Simulation summary

amorphous InGaZnO4 of low density (5.24 g/cm³), O atom (bonded to 1 In, 1 Ga and 1 Zn; 3.32 Å from the defect) at an O vacancy holding one H (charge -1; as H on metal; the missing O was bonded to 2 Ga and 1 Zn; nearest metals Ga at 1.8 Å, Ga at 1.9 Å, Zn at 2.4 Å, Zn at 3.1 Å and Zn at 3.3 Å)
functional: DFT-r2SCAN
remark: not checked against measurements; a learned potential made the glass; metals trap two of the electrons, and in HSE06 such forms are almost never as stable as charge +1; without the cell's charged background, about 0.2 eV higher per unit of positive charge; with the core hole its sign may differ
initial-state O 1s core-level binding energy shift relative to the O average in the defect-free film: -0.20 eV
ΔE<sub>B</sub>(O 1s, initial state) with respect to the same site in the defect-free cell: -0.11 eV